First-principles data

r²SCAN gives an O atom (bonded to 1 In, 1 Ga and 2 Zn; 3.36 Å from the defect) at interstitial H (charge +1; as a hydroxyl; nearest metals Ga at 2.4 Å, Ga at 2.5 Å, Zn at 2.7 Å, Ga at 3.0 Å and Ga at 3.1 Å) in amorphous InGaZnO4 (a-InGaZnO4) (remark: not checked against measurements; a learned potential made the glass; without the cell's charged background, about 0.2 eV higher per unit of positive charge; with the core hole its sign may differ) an initial-state oxygen 1s core-electron binding energy minus its mean value in the film without defects of 0.48 eV and a change in the atom's initial-state O 1s binding energy on introducing the defect of 0.45 eV.